With ωB97M-V//ωB97X-D3(BJ), we obtain for the gas-phase addition pathway from MoO2F2 + SiH4 to MoO(SiH3)(OH)F2 (remark: not checked against measurements) an enthalpy of reaction at 298 K of 39.7 kJ/mol, a molar Gibbs energy change on reaction at 100 °C and a pressure of 1 bar of 84.4 kJ/mol, a molar Gibbs energy change on reaction at 200 °C and a pressure of 1 bar of 96.4 kJ/mol, a molar Gibbs energy change on reaction at 300 °C and a pressure of 1 bar of 108.0 kJ/mol and a molar Gibbs energy change on reaction at 400 °C and a pressure of 1 bar of 119.5 kJ/mol.
Calculations on Si–O bond rupture by aqueous OH⁻ attack on borosilicate glass modeled as the Si(OH)3–OB(OH)3⁻ cluster (1 M etchant, 3 more waters treated explicitly, associative channel, distinct from the lowest-lying path found) with ωB97M-V/C-PCM//B3LYP-D4 (remark: this method missed its lab check; continuum solvation is poor at so high a charge) yield a Gibbs energy of activation at 25 °C taken as the largest increase from the reactants or any preceding minimum of 61.8 kJ/mol.
Calculations on a neutral C atom interacting with a neutral La atom in vacuum (lowest state found, referenced to the free atoms) with scalar-relativistic ωB97M-V (remark: not checked against measurements) yield a pair interaction energy at an interatomic distance of 1.6 Å of -3.022 eV.
Calculations on an O atom (bonded to 1 In and 2 Ga; 3.83 Å from the defect) at an O vacancy holding one H (charge +1; as H on metal; the missing O was bonded to 2 Ga and 1 Zn; nearest metals Ga at 1.9 Å, Zn at 1.9 Å, Ga at 2.4 Å, Ga at 2.4 Å and Ga at 3.4 Å) in a-In–Ga–Zn–O with cation ratio In:Ga:Zn = 2:1:1 with r2SCAN (remark: such values missed their lab check; a learned potential made the glass; the sign means little, as η is near 1) yield a ¹⁷O quadrupole coupling constant (C_Q) of -4.59 MHz and an asymmetry parameter of the nuclear quadrupole interaction of 1.